Q³ α-cristobalite SiO2(101) surface (4.9 SiOH nm⁻²), band of the Si-O stretch of OH bonded to Si (the higher in wavenumber of 2 such; one mode per cell) at the reacting site after the step Mg-O-H* + Hf(NMe2)4 → Mg-O-Hf(NMe2)3* + HNMe2 (earlier: MgCp2 binds at O-H and loses Cp as CpH, then H2O replaces the grafted group's Cp with OH, releasing CpH), 1.6 nm² cell; rev-vdW-DF2 (remark: not checked against measurements; the product may have lower forms); I_IR per cell (E ⊥ surface): 75 km/mol